1. α-Al2O3, Ga-for-Al substitution adjacent to a Zn-for-Al substitution, charge +1, spin 1, about C1 symmetry, nucleus: O with 3 Al at 1.89 to 1.96 Å and 1 Zn at 2.07 Å, 2.63 Å from the atom with the most spin: r2SCAN on HSE06 geometries (remark: HSE06, which gave the structure, may spread the hole too far) quadrupole coupling eQVzz/h of ¹⁷O -4.24 MHz, net spin on the atom (in its Voronoi cell) 0.252 electrons